Calculated properties

crystal; symmetry; theory; remark; result
monoclinic Mo2SSe3; #12; DFT (LDA); -; DOS near EF (about ±0.4 eV) 0.505 states/eV per atom
tetragonal Zr2CO; #123; DFT-PBEsol; -; "DOS near EF (about ±0.4 eV) 0.351 states/eV per atom; highest phonon frequency at q = 0 for the cell used in the calculation 555.6 1/cm"
Sc4HfTiIn6; I4/mmm; LDA+SOC; -; "DOS near EF (about ±0.4 eV) 0.924 states/eV per atom; largest single-site spin moment (m_max) 0.018 μ_B"
trigonal HfMo4Se10; #164; r2SCAN+rVV10; -; DOS near EF (about ±0.4 eV) 0.538 states/eV per atom
Ta4WCr; P4/mmm; MS1; -; DOS near EF (about ±0.4 eV) 0.991 states/eV per atom
trigonal Mn9CoPt2; #164; AM05; not the ground state; "DOS near EF (about ±0.4 eV) 1.267 states/eV per atom; spin polarization around the Fermi energy 7.17 %; largest single-site spin moment (m_max) 1.033 μ_B"
tetragonal MoRh; #123; revTPSS; -; DOS near EF (about ±0.4 eV) 0.639 states/eV per atom
monoclinic SnSiGe3; #12; DFT-PBEsol; -; "DOS near EF (about ±0.4 eV) 0.067 states/eV per atom; highest phonon frequency at q = 0 for the cell used in the calculation 438.0 1/cm; E_mix (ref. SnSi4 and SnGe4, both C2/m) 1.680 meV atom⁻¹"
W3S8O; Cmmm; AM05; -; DOS near EF (about ±0.4 eV) 0.542 states/eV per atom
orthorhombic Ti3Mo; #74; LDA+SOC; -; DOS near EF (about ±0.4 eV) 1.434 states/eV per atom
hexagonal Ti2WC2Si; #186; DFT-HSE06; -; DOS near EF (about ±0.4 eV) 0.257 states/eV per atom
tetragonal Pt8Ni2ZnHg; #139; DFT-PBEsol; -; "DOS near EF (about ±0.4 eV) 1.005 states/eV per atom; spin polarization around the Fermi energy -19.64 %; shear modulus (VRH average) 74.79 GPa; modulus of elasticity (Hill average) 203.3 GPa; highest phonon frequency at q = 0 for the cell used in the calculation 247.6 1/cm; largest single-site spin moment (m_max) 0.789 μ_B"
tetragonal TiPt4; #87; DFT-PBEsol; -; "DOS near EF (about ±0.4 eV) 1.104 states/eV per atom; shear modulus (VRH average) 95.28 GPa; modulus of elasticity (Hill average) 255.0 GPa; elastic stiffness constant C11 385.4 GPa; elastic stiffness constant C12 186.2 GPa; elastic stiffness constant C13 217.4 GPa"
ScCoNi2B2; Cccm; DFT-PBEsol; -; "DOS near EF (about ±0.4 eV) 0.454 states/eV per atom; shear modulus (VRH average) 139.4 GPa; modulus of elasticity (Hill average) 347.9 GPa; highest phonon frequency at q = 0 for the cell used in the calculation 725.6 1/cm; νH 0.248; longitudinal acoustic velocity (polycrystalline average) 7.899 km/s"
Tl6Si5; R-3c; r2SCAN+D3(BJ)-ATM; -; DOS near EF (about ±0.4 eV) 0.235 states/eV per atom
orthorhombic IrRu; #51; OFR2; -; "DOS near EF (about ±0.4 eV) 0.957 states/eV per atom; enthalpy of mixing ΔH_mix with respect to pure P63/mmc ruthenium and P63/mmc iridium -90.29 meV atom⁻¹"